Computed values

## amorphous-phase La$_2$Si$_2$O$_7$, one Kr atom, transition-state structure in one cell's limiting constriction, whose centre lies 1.67 Å from the nearest atom of the undistorted network, shortest contact 2.85 Å from guest Kr to host O
r2SCAN+rVV10 results
remark: a learned potential made the glass; bonds of the glass change; a lower path may be missing; the top is approximate, as no saddle converged
largest harmonic wavenumber of the guest species with the host immobilized: 190 cm^-1
2nd highest harmonic frequency of the guest (host atoms fixed): 120 cm^-1

## alpha-Al2O3 in R-3c, interstitial Ni, charge +2, spin 1, about S6 symmetry, nucleus: Al with 6 O at 1.83 to 2.03 Å, 3.69 Å from the atom with the most spin, mean of 6 alike
HSE results
remark: the isotropic part lacks core polarization
isotropic component of the aluminum-27 hyperfine interaction: 1.67 MHz
²⁷Al dipolar hyperfine coupling b (A$_∥$ = a$_{iso}$ + 2b): 0.54 MHz

## monoclinic zirconia, Au incorporated on the Zr sublattice, net spin moment: 1 μB for charge 0, 0 μB for charge -1
HSE results
remark: one charge is never the lowest (negative U); such energies were too low in their lab check
vertical emission energy for radiative capture of an electron by the defect in charge state 0: 2.69 eV

## Rh(acac)(CO)$_2$* → Rh(CH$_3$C(O)CHC(CH$_2$)O)(CO)$_2$* + H* on Rh(211) with an O precoverage of 7.9 per nm², 1.78 nm² cell, acac: acetylacetonate
harmonic transition-state theory on r2SCAN+rVV10//rev-vdW-DF2 results
remark: the same calculation in rev-vdW-DF2 missed its lab check on clean surfaces' barriers; the surface itself rearranges; the layer rearranges into a higher form than its reference, and a lower one may exist; the slab's lower magnetic state isn't used; may be too fast, as any rise to the separated fragments isn't counted
log10(k$_1$/s⁻¹), forward step, T = 200 °C: 3.9
log10(k$_1$/s⁻¹), forward step, T = 300 °C: 5.3
log10(k$_1$/s⁻¹), forward step, T = 400 °C: 6.3

## gallium arsenide, pair made of B incorporated on the Ga sublattice and a Ga vacancy defect, charge 0, spin 3/2, about Cs symmetry, nucleus: As with 4 Ga at 2.45 to 2.47 Å, 8.35 Å from the atom with the most spin
HSE results
remark: the ground state is unsure; the isotropic part lacks core polarization; in a test radical the isotropic part was over 25% off the all-electron value
Fermi contact hyperfine constant of ⁷⁵As: 9.96 MHz
⁷⁵As anisotropic hyperfine constant b (A∥ = a + 2b): 5.16 MHz

## amorphous Ga-Zn oxide (Ga:Zn = 1:1), Zn atom (with a share of the trapped electrons; neighbours O at 1.94 and 1.99 Å; nearest metal Zn at 2.38 Å; 1.77 Å from the defect) at an O vacancy (charge 0; the missing O was bonded to 4 Zn; nearest metals Zn at 1.8 Å, Zn at 1.8 Å, Zn at 1.9 Å, Zn at 3.0 Å and Ga at 3.3 Å)
r²SCAN results
remark: such values missed their lab check; a learned potential made the glass
electric quadrupole interaction constant C_Q(⁶⁷Zn): 42.3 MHz
EFG tensor asymmetry: 0.57

## SiC in F-43m, interstitial C at the C core of the Lomer edge dislocation, Burgers vector 1/2⟨110⟩, line along ⟨110⟩, glide plane (001), core structure: 5/7 ring, one defect per 12.3 Å of line
HSE06 on r2SCAN geometries results
remark: not checked against measurements; the crystal between the cell's cores is strongly sheared
charge transition level ε(+1/0) in the bulk, relative to the VBM: 1.74 eV

## ruthenium(0001) carrying a quarter monolayer of oxygen in hcp hollows, (2×2), band of the C-C stretch of CH bonded to two C and Pt (mixed with the bend of CH bonded to two C and Pt; the 2nd highest in wavenumber of 3 such; 2 modes per cell) at the reacting site after the step Pt(MeCp)Me3 → Pt(MeCp)Me2* + Me*, 1.0 nm² per periodic cell
r2SCAN+rVV10 results
remark: such values missed their lab check in r2SCAN+rVV10; the product may have lower forms
min. harmonic freq. in the band: 1359 cm^-1
harmonic frequency ω of the band's highest-frequency mode: 1367 cm^-1

## hexagonal lanthanum oxide in P$\bar{3}$m1, trigonal, O self-interstitial, N↑ − N↓ equivalent to 0 μB at q = 0 and 1 μB at q = -1, higher-lying local minimum at q = 0
HSE results
remark: a lower electronic state was found; one charge is never the lowest (negative U); one vibration describes it poorly; from an extrapolated curve; such values missed their lab check
Huang–Rhys factor on the q = -1 potential energy surface, starting from the q = 0 structure: 230

## amorphous HfO$_2$ surface with F at an areal density of 6.7 atoms/nm², N atom (bonded to N) of intact adsorbed N2O, at a coverage of 0.84/nm²
HSE06 ΔSCF on r2SCAN+rVV10 geometries results
remark: its lab check passed, but had no case like this; one small patch, and a learned potential made the glass; the surface is metastable, as it has a lower form; less sure, as electrons probably drifted into a level that the hole pulls down
N 1s binding energy (referenced to the vacuum level of the adsorbate-free surface, calibrated to one measured line): 408.52 eV

## bilayer of H-WSeTe (Te-W-Se from the bottom) on H-WSeTe (Se-W-Te from the bottom) in AbA BaB stacking, anion positions in capital letters, lowest atomic plane first
rev-vdW-DF2 results
remark: not checked against measurements
rigid-layer shear mode frequency: 17.6 cm^-1
interlayer breathing mode of rigid layers: 24.9 cm^-1

## HfZrO4 in Pc, Ta on Hf's site next to Y on Zr's site, polar orthorhombic phase, Hf and Zr in alternate (001) planes, charge 0
r²SCAN results
O Bader charge (mean of 2 atoms, 3.1 Å from defect centre): -1.34 e
Bader charge of one O atom 3.3 Å from the defect center: -1.33 e
Bader charge of one O atom 3.5 Å from the defect center: -1.34 e
Bader charge of one O atom 3.7 Å from the defect center: -1.33 e
O Bader charge (mean of 2 atoms, 3.8 Å from defect centre): -1.33 e
Bader charge of one O atom 4.1 Å from the defect center: -1.35 e

## Bi cluster with 5 atoms on Ag(111), lowest-energy structure found, unreacted with the surface
RPBE results
remark: the same calculation in r2SCAN+rVV10 missed its lab check
cluster binding energy per atom vs. separated adatoms on the surface (positive = bound): 0.41 eV
single-atom removal energy, referenced to an isolated adatom on the surface: 0.33 eV
E$_b$/n relative to isolated gas-phase atoms (positive = bound): 2.28 eV
fragmentation energy into adsorbed clusters of 3 and 2 atoms: 0.32 eV

## In$_2$O$_3$ with an amorphous structure, O atom (bonded to 3 In at 2.07 to 2.23 Å) (the higher in coupling of 2 such), quenched, defect-free, sample ID 6
LAK on r2SCAN geometries results
remark: such values missed their lab check; a learned potential made the glass
C_Q (e²qQ/h) of ¹⁷O: 5.35 MHz

## amorphous Si$_3$N$_4$ functionalized with NH$_2$ (4.3/nm²) and NH (4.3/nm²), etch step (*N)2SiF2 + HF(g) + HF(g) → (*N)SiF3 + *NH + HF(g) (HF breaking the Si-N back bond, with a second HF as the proton's relay; once the site has reacted with 1 HF), attack on the 1.73 Å bond of the Si with pre-reaction bonds to F (1.59, 1.61 Å) and N (1.73, 1.75 Å), in a cell of 1.16 nm²
HSE06-D3(BJ)//r2SCAN+rVV10 with a ωB97M-V cluster correction results
remark: not checked against measurements; its edge-sharing tetrahedra may be unusually reactive; one patch of a glass that a learned potential made; one site of one small amorphous model; the surface is metastable, as it has a lower form
energy of the separated products relative to the separated reactants: -0.17 eV
energy change on forming the adsorbed products from the separated reactants: -0.90 eV

## anatase (titanium dioxide), Co incorporated on the Ti sublattice, net spin moment: 2 μB for charge +1, 1 μB for charge 0
HISS results
remark: the same atoms are lower as another defect; a lower electronic state was found; such values missed their lab check
energy released on relaxing charge state +1 from the equilibrium geometry of charge state 0 to its own: 1.45 eV
Huang–Rhys factor on the q = +1 potential energy surface, starting from the q = 0 structure: 36
effective vibrational energy ħΩ of the charge +1 state along the +1/0 configuration coordinate: 36 meV
energy released on relaxing charge state 0 from the equilibrium geometry of charge state +1 to its own: 1.43 eV
Huang–Rhys factor on the q = 0 potential energy surface, starting from the q = +1 structure: 28
effective vibrational energy ħΩ of the charge 0 state along the +1/0 configuration coordinate: 47 meV

## amorphous-phase GeSe$_2$, one He atom, at the minimum-energy site of one simulation cell, centre 3.28 Å from the closest atom of the guest-free glass, closest contact He···Se = 3.29 Å
rev-vdW-DF2 on r2SCAN+rVV10 geometries results
remark: not checked against measurements; a learned potential made the glass
incorporation energy relative to the isolated gas species (negative if bound): -0.03 eV

## initially bare ZrN(100), after adsorbing 14.3 O per nm², reaction O(g) → O(surface), 0.84 nm² cell
rev-vdW-DF2//r2SCAN+rVV10 results
remark: not checked against measurements; a rebuilt layer, which a real surface needn't reach; the slab may be too thin
mean reaction energy between zero coverage and this coverage: -6.66 eV

## an extra Mg atom in amorphous HfO2, charge +2, mean over cells
r2SCAN+rVV10 on r2SCAN geometries results
remark: not checked against measurements; a learned potential made the glass; a lower path may be missing
ΔE‡ for 10 Å migration from the lowest-energy site: 2.82 eV

## CH$_3$O(ads) → HCHO(ads) + H(ads) on Al/Cu-terminated θ-CuAl$_2$(101)
RPBE//rev-vdW-DF2 results
E$_{TS}$ − E$_{IS}$, with the adsorbed reactant as initial state: 1.76 eV

## the gas-phase dissociation TiCl3(dmae) → TiCl2(dmae) + Cl, dmae: 2-dimethylaminoethoxo
ωB97M-V//ωB97X-D3(BJ) results
remark: not checked against measurements
BDE at 0 K: 3.29 eV

## one H2 molecule on free-standing monolayer 1H-MoSe2 with O in place of one Se of the upper face
rev-vdW-DF2 on r2SCAN+rVV10 geometries results
remark: r2SCAN+rVV10 missed its lab check on the few such cases measured
physisorption energy on the upper side, negative if bound: -0.099 eV

## hydrogen-terminated Si(001)-2×1 surface, in-plane strain +3.0% (positive = tensile), neutral Te atom on Si's site, in-plane supercell area 2.51 nm²
r2SCAN+rVV10 results
mean Te-host bond distance (Te in the 6th atomic layer): 2.68 angstrom
mean Te–host bond length in the ninth atomic layer: 2.69 angstrom
mean nearest-neighbour Te–host distance in the top atomic layer at a site bared of its H: 2.66 angstrom

## P42/nmc Hf$_{0.5}$Zr$_{0.5}$O$_2$ containing 3.12 cation% Ca, compensating O vacancies on 1.56% and further uncompensated O vacancies on 1.56% of the O sites, stress-free, Zr$_{16}$Hf$_{15}$CaO$_{62}$ SQS supercell, one configuration
DFT-LDA results
remark: not checked against measurements
calculated bandgap energy (counting any defect levels): 1.16 eV

## hydrogen at an interstitial site near the junction of orthorhombic-phase HfO$_2$(100) and amorphous SiO$_2$, at a depth of 4.0 Å inside orthorhombic HfO$_2$ measured from interface 2, with 1 O bond(s) in the +1 charge state and 3 Hf bond(s) in the -2 charge state
r²SCAN results
remark: one site in one model; the H stays a proton, with its electrons on the stack's own atoms; its depth differs with its charge; the same calculation in HSE06 missed its lab check
defect effective U parameter centered on charge state -1: 3.79 eV

## Sn-doped polar orthorhombic ZrO$_2$ (Pca2₁) with Sn on 6.25% of cation sites, (001) film, +2% biaxial strain, Zr$_{30}$Sn$_2$O$_{64}$ SQS cell, homogeneous polarization switching with polar and spacer layers interchanged
HSE06 on r2SCAN+rVV10 geometries results
remark: not checked against measurements; the path passes a structure below both polar states; may be too low, as this method's own top may lie elsewhere
polarization switching barrier: 3.0 meV per formula unit

## bare amorphous InGaZnO4, one impact of a neutral 35 eV Ar atom, incident along the normal, aimed at a point 0.1 Å from the middle of the widest gap between the top atoms, on a line that passes 1.13 Å from O 1.8 Å below the top and 1.83 Å from Zn 2.4 Å below the top, slab at 0 K
PBEsol on r2SCAN geometries results
remark: not checked against measurements; one trajectory, not a mean; a learned potential made the glass
ΔE from the pre-impact slab and free projectile to the relaxed slab and everything that left it, at rest: 2.85 eV

## short-circuited Pt(111)/wurtzite Al$_{0.67}$Sc$_{0.33}$N(0001)/Pt(111) capacitor, 8 cation planes thick, ordered alloy with zigzag chains of the rarer cation, fcc Pt strained to fit the film, abrupt single-domain model, with W in place of the metal of the electrode's first plane at its top interface
TASK on r2SCAN+rVV10 geometries results
remark: not checked against measurements; an electrode reconstructed; such voltages were far off in lab checks, mostly with the wrong sign
built-in potential at zero displacement field (top minus bottom electron barrier): -1.03 V

## single Ti atom inserted into an amorphous SiCN:H network with 39 at.% H, mean of per-cell minimum-energy sites
PBEsol on r2SCAN geometries results
remark: not checked against measurements; the glass is a bond-switching model; inside a band
(3+/2+) triple donor level above the valence band: -0.50 eV

## non-polar orthorhombic (Pbcn) HfO2 with La on 12.5% of the cation sites and compensating vacancies on 3.12% of the O sites, with the dopants filling adjacent cation planes in turn, normal to the polar phase's c axis, stress-free, Hf28La4O62 cell
HSE06 on r2SCAN+rVV10 geometries results
remark: not checked against measurements
calculated bandgap energy (counting any defect levels): 5.04 eV

## amorphous In-Ga-Zn oxide (In:Ga:Zn = 1:1:4), In atom (neighbours O at 2.08, 2.09, 2.12, 2.14 and 2.22 Å; nearest metal Zn at 2.96 Å), defect-free, quenched sample 5
LAK ΔSCF on r2SCAN geometries results
remark: not checked against measurements; a learned potential made the glass
core-electron binding energy shift ΔCEBE of In 3d from the In mean in the defect-free film: -0.05 eV

## SiHI2 adsorbed on Si-terminated TaSi2(10-12) precovered with 11.8 Si per nm², 1.53 nm² cell
RPBE//rev-vdW-DF2 results
remark: the same calculation in rev-vdW-DF2 missed its lab check on clean surfaces
ΔE$_{form}$ with HI, SiH$_4$ and H$_2$ gases as the energy reference: -1.71 eV